First-principles data

α-cristobalite SiO₂(101) slab with 4.9 single Si–OH groups per square nanometer of surface, reaction O-Sn(NMe2)2(OH)* + H2O → O-Sn(NMe2)(OH)2* + HNMe2 (co-reactant's ligand exchange; following O-H* + Sn(NMe2)4 → O-Sn(NMe2)3* + HNMe2 and then O-Sn(NMe2)3* + H2O → O-Sn(NMe2)2(OH)* + HNMe2; the grafted Sn is bonded to one O of the surface), periodic cell with a 1.63 nm² cross section; HSE06-D3(BJ)//r2SCAN+rVV10 (remark: not checked against measurements); adsorption energy before reaction (negative if bound) -0.79 eV; reaction energy (from the separated reactants to the separated products) -0.17 eV; reaction energy (from the separated reactants to the adsorbed products, before desorption) -1.30 eV; desorption energy of the gaseous product 1.13 eV
F adatom adsorbed above the outer S atomic plane of free-standing monolayer Janus 2H-WSSe; r2SCAN+rVV10; most stable charge with Fermi level in mid gap 0.00 e
AlAs (F-43m) at 6.25% Ge occupancy of the Al site (1.4×10²¹ Ge atoms per cm³), periodic neutral impurities, r2SCAN lattice of the undoped host, spin-orbit coupling neglected; DFT (r2SCAN) (remark: not checked against measurements; its carriers are neither clearly free nor bound); calculated mean energy of the majority-spin impurity band in the gap (above the valence band edge) 1.68 eV; calculated bottom of the majority-spin impurity band in the gap (above the valence band edge) 1.40 eV; calculated top of the majority-spin impurity band in the gap (above the valence band edge) 1.79 eV; filling of the majority-spin impurity band in the gap 86 %; share on Ge of the majority-spin impurity band in the gap 30 %; share on Ge's neighbors of the majority-spin impurity band in the gap 43 %
the reaction Ru(C6H6)(chd)* → Ru(cyclo[CCHCHCHCHCH])(chd)* + H* on Ru(10-15), chd: 1,3-cyclohexadiene; harmonic transition-state theory on RPBE//rev-vdW-DF2 (remark: an adsorbate's ring lies on the surface, and has nearly left its metal); log10 of the forward rate constant in s⁻¹ (200 °C) 11.2; log10 of the forward rate constant in s⁻¹ (300 °C) 11.6; log10 of the forward rate constant in s⁻¹ (400 °C) 11.8; log10 of the backward rate constant in s⁻¹ (300 °C, per site at unit coverages) -6.0
freestanding (111)-oriented nonpolar Pbcn HfO₂ thin film with a thickness of 5 cation layers, 2 adsorbed H₂O per face per 48 Å² surface unit cell, indices based on a 4.9 × 5.7 × 5.2 Å unit cell; PBEsol on r2SCAN+rVV10 geometries (remark: not checked against measurements; it may have no barrier to the lower form; only metastable); energy relative to the bulk monoclinic (P21/c) phase and free H2O at 0 K 179.0 meV per cation
uncovered (111) face of copper, surface Cu atom (bonded to 9 Cu, and to O of the adsorbate; 0.1 Å above the adsorbate-free surface's top heavy atom; one of 3 alike) beside intact adsorbed Ge(OMe)4, surface coverage 1.14 nm⁻²; r2SCAN on r2SCAN+rVV10 geometries (remark: at best metastable, as a reacted form is lower); Bader charge of Cu (ground state) 0.22 e; Bader charge of Cu (with the core hole, counting its charge) 0.71 e; range of the initial-state Cu 2p3/2 shifts over the like atoms (highest less lowest) 0.07 eV
silicon carbodiimide nitride (Si₂CN₄) (space group Aea2), Co-for-Si substitution (Co_Si); hybrid DFT (HSE06) (remark: a further charge may be stable; this method missed its lab check); highest stable charge 1 e; lowest stable charge -2 e
zirconium silicate (ZrSiO₄) (space group I4₁/amd), Pt-for-Si substitution (Pt_Si); DD-RSH-CAM; emission width at 300 K (electron capture at charge 0) 0.88 eV